Computed values

r2SCAN ΔSCF on HSE06 geometries run on atomistic model 2 of SiO2 on the (001) surface of silicon, Si atom (bonded to 3 Si at 2.35 to 2.41 Å; 0.0 Å from the defect's centre; 0.9 Å into the Si from the interface) at a Si dangling bond (backed by three Si, a model of the Pb1 centre) (charge -1; 0.9 Å into the Si from the interface) in a stack (remark: atoms' shifts narrowly missed their lab check; one small model of the interface; the frozen core made Si's shifts 12% too large in test molecules) finished: ΔE_B(Si 2p) relative to the same atom in the defect-free system = -1.67 eV
r2SCAN ΔSCF run on Si, (Pt_Si + B_Si) complex, charge +1, atom: Si with 1 Pt at 2.38 Å and 3 Si at 2.38 to 2.39 Å, 2.4 Å from the defect (remark: such values missed their lab check; one k-point can split like atoms by about 0.3 eV; the frozen core may make Si's shifts 10 to 20% too large; less sure, as charge may have moved towards the hole) finished: Si 2p core-level shift (CLS) referenced to the ideal bulk crystal = 0.62 eV, ΔE_B(Si 2p) due to final-state effects (vs. the pristine host) = -0.15 eV